First-principles data

Crystal & Space group & System & Theory & Remark & E_form [eV] \\
\hline
Mg1 Se3 Te1 Zn3 & P3m1, trigonal & neutral Mgᵢ defect, 32-atom cell, from the pure elements & optB88-vdW & doubtful: it includes the strain energy of another functional's geometry & 0.99 \\